With DFT-PBEsol, we obtain for BrI2K3 (Imm2) (remark: without LO-TO splitting) a highest zone-center phonon of 120 cm-1.
With PET-MAD-S 1.6 (machine-learned potential), we obtain for Ca2Mg5Si3 (P4mm) (remark: without LO-TO splitting) a highest zone-center phonon of 408 cm-1.
Calculations on AcFeH6K (P3m1) with DFT-r2SCAN (remark: without LO-TO splitting) yield a highest zone-center phonon of 1624 cm-1.
Calculations on ScPd6Sn2 (P-62m) with DFT-PBEsol (remark: without LO-TO splitting) yield a highest zone-center phonon of 257 cm-1.
Calculations on C2H2N2S2 (Pbca) (pressure: 3 GPa) with rVV10 (remark: without LO-TO splitting) yield a highest zone-center phonon of 3112 cm-1.
Calculations on ordered Sn0.5Si0.5Pb3 (Amm2) with DFT-PBEsol (remark: without LO-TO splitting) yield a highest zone-center phonon of 148 cm-1.
Calculations on AgCl3Mg (P-31m) with PET-OMAD-S (machine-learned potential) (remark: without LO-TO splitting) yield a highest zone-center phonon of 301 cm-1.
With DFT-PBEsol, we obtain for N5Y4Zr (I4/m) (remark: without LO-TO splitting) a highest zone-center phonon of 500 cm-1.
With SevenNet-l3i5 (machine-learned potential), we obtain for FePd2Pt (P3m1) (remark: without LO-TO splitting) a highest zone-center phonon of 334 cm-1.
Calculations on Mo3NbSc2 (R-3m) with PET-MAD-S 1.6 (machine-learned potential) (remark: without LO-TO splitting) yield a highest zone-center phonon of 287 cm-1.
Calculations on Li2O6SiTe (R3) with PBE0+SOC (remark: without LO-TO splitting) yield a highest zone-center phonon of 758 cm-1.
Calculations on AlFe2V (Fm-3m) (biaxial ε_∥ = -1%, (001) plane) with DFT-r2SCAN (remark: without LO-TO splitting) yield a highest zone-center phonon of 405 cm-1.